Computed values

CrI2 [P21] by r²SCAN+D3(BJ) => minimum distance from I to its nearest neighbors 2.742 Å, maximum distance from I to its first-shell neighbors 2.751 Å
La3Cs3Si2I4 [Cc] by DFT-PBE => minimum distance from I to its nearest neighbors 3.266 Å, maximum distance from I to its first-shell neighbors 3.820 Å